Simulation summary

formula, symmetry, system, method, remark, result
HfSiC2, R3m, "neutral Hf vacancy, 28-atom cell", TASK, -, total spin magnetic moment of the cell 2 μB; highest spin moment of any atom 0.290 μB
CdS₃Zn₂, "R3, No. 146", "neutral Cd vacancy (VCd) (site 1 of 2), 24-atom cell", GGA-PBE, "doubtful: the moment doesn't fit the electron count, so bands are partly filled on this k-mesh", total spin magnetic moment of the cell 1.486 μB; highest spin moment of any atom 0.168 μB
HfO₄Ti, "F4̄3m, No. 216", "substitutional Ga on the Hf site (GaHf), 1 in 4", r2SCANh, doubtful, total spin magnetic moment of the cell 1 μB
MgO₂Zn, "R3̄m, No. 166", "neutral Zn vacancy (VZn), under -3% of biaxial strain in the (0001) plane ({111} on the underlying cubic axes), 28-atom cell", HSE06, doubtful, total spin magnetic moment of the cell 1.994 μB
S₃SeSnZr, "P3m1, No. 156", "neutral Se vacancy (VSe), 24-atom cell", PBE+D3(BJ), "doubtful: the moment doesn't fit the electron count, so bands are partly filled on this k-mesh", total spin magnetic moment of the cell 1.653 μB; highest spin moment of any atom 0.243 μB
In2GaAlO6, P-6m2, "Ti substituting for In, 1 in 6", GGA-PBEsol, "doubtful: the moment doesn't fit the electron count, so bands are partly filled on this k-mesh", total spin magnetic moment of the cell 0.631 μB; highest spin moment of any atom 0.534 μB
STe₅Zn₆, "P4̄m2, No. 115", "neutral interstitial Zn (Znᵢ), 24-atom cell", r²SCAN, -, total spin magnetic moment of the cell 0.000 μB; highest spin moment of any atom 0.000 μB
AlNi₂O₆Sb, "R3, No. 146", "neutral Ni vacancy (VNi) (site 1 of 2), 40-atom cell", GGA-PBE, -, total spin magnetic moment of the cell 0.000 μB; highest spin moment of any atom 1.485 μB